Compound	Symmetry	Case	Theory	Remark	Result
GaAl7N8	Cm	B on Ga's site, an ordered alloy	r2SCAN	-	nearest-neighbour B–N distance, charge state +1 1.63 Å; Δr(B) from the lattice site, q = +1 0.09 Å; nearest-neighbour B–N distance, charge state 0 1.66 Å; Δr(B) from the lattice site, q = 0 0.01 Å
Si:HfO2, tetragonal P42/nmc, 6.25% cation-site substitution, dopants ordered into adjacent cation planes in turn perpendicular to the polar-phase c axis	-	stress-free, Hf30Si2O64 cell	HSE06	not checked against measurements; the tetragonal cell is distorted, and is tetragonal only on average	min(apc, bpc, cpc) 5.031 Å; second-longest pseudocubic lattice parameter 5.064 Å; longest edge of the pseudocubic cell 5.206 Å
gas-phase dissociative ionization e⁻ + HfCl3(OEt) → HfCl3⁺ + OEt + 2 e⁻	-	-	B2GP-PLYP-D3(BJ)//ωB97X-D3(BJ)	not checked against measurements; a structure keeps a stray imaginary mode	reaction threshold energy from thermochemistry at 0 K 13.25 eV
Si–H bond oxidation by peracetic acid (PAA) in water for the Si(GeH3)2(SiH3)-H cluster model of SiGe	-	3 further explicit waters, etchant at 1 mol/L, one-step oxidation	ωB97M-V/SMD//B3LYP-D4	this method missed its lab check; probably too high, as this functional overestimates saddles with a long O-O bond	electronic energy of the transition state relative to the separated reactants (Si-O forms, H-O forms, Si-H breaks, O-O breaks and H transfer) 91.5 kJ/mol
clean (-111) surface of monoclinic HfO2	-	ordered monolayer of the thiol C11H24OS (R-SH → RS* + H*, R = 11-hydroxyundecyl, H* on a surface anion), 2.29 molecules per nm², 1 per cell	optB88-vdW on rev-vdW-DF2 geometries	not checked against measurements	average reaction energy per adsorbate (uncoated surface and gas as reference, negative = favourable) -2.86 eV
InGaZnO4 in non-crystalline form	-	reaction In-O + H2O → In-OH + H-O of one molecule with one In-O bond, at one 2.1 Å bond picked for a low product, with the attacked In bonded to 5 O, and the leaving O to 2 In and 2 Zn at angles of 101°, 119° and 128° to the bond	r2SCAN+rVV10	this method missed its lab check on reaction energies; a learned potential made the glass; other bonds change too; the search is unsure in glasses with a metal; the molecule falls apart with no barrier; the attacked bond doesn't fully break	ΔE_rxn (vs. free molecule + empty glass, negative = favourable) -0.80 eV
amorphous Si2N2O substrate exposing 1.7 NH2, 3.4 OH and 3.4 NH sites per square nanometer	-	reaction N-H* + Si2H6 → N-SiH2(SiH3)* + H2, 1.18 nm² cell	HSE06-D3(BJ)//r2SCAN+rVV10	r2SCAN+rVV10 missed its lab check on barriers; its edge-sharing tetrahedra may be unusually reactive; one patch of a glass that a learned potential made; the slab has a lower form	activation barrier from the adsorbed state 1.58 eV; transition-state energy referenced to the reactants at infinite separation 1.00 eV
Ir3Ta	Pm-3m	slip by 1/2[1-10] on (111), between atomic planes 2.25 Å apart	r2SCAN	not checked against measurements	γ_usf with in-plane atomic positions held fixed and relaxation along the plane normal 1854 mJ/m²; u_max/u_slip on the γ-line, with relaxation only perpendicular to the slip plane 0.53; theoretical shear strength from the maximum slope of the γ-surface slip path, with relaxation only perpendicular to the slip plane 21.25 GPa; generalized stacking fault energy (GSFE) at the end of the slip path, relaxed only normal to the fault plane 905 mJ/m²
Ta	Im-3m	carbon displaced off-center from the tantalum lattice site	PBEsol	not checked against measurements	relative formation energy of C (most stable site = 0) 3.09 eV
an isolated pair of neutral Si and Mn atoms	-	lowest electronic state found, relative to the separate atoms	scalar-relativistic MP2	not checked against measurements	E_int at R = 0.45 Å 976.7 eV; E_int at R = 0.5 Å 723.9 eV; E_int at R = 0.6 Å 424.3 eV; E_int at R = 0.7 Å 264.8 eV; E_int at R = 0.8 Å 162.8 eV; E_int at R = 0.9 Å 97.36 eV
beta-Ga2O3	C2/m	N-N pair (N_O–N_O), charge +2, on the O site with 3 Ga at 1.84 to 1.94 Å, atom: O with 4 Ga at 1.91 to 2.07 Å, 3.2 Å from the defect	r2SCAN	-	ground-state Bader charge of O -1.30 e; O Bader charge variation ΔQ with respect to the perfect lattice 0.01 e
reaction Ru(Me-amd)(CO)* → Ru(CO)* + Me-amd* on Ru(0001) precovered with 9.8 O per nm²	-	1.02 nm² cell, Me-amd: N,N'-dimethylacetamidinate	r2SCAN+rVV10//rev-vdW-DF2	this method puts whole depositions too far uphill	reaction energy at infinite separation of the adsorbed species -0.06 eV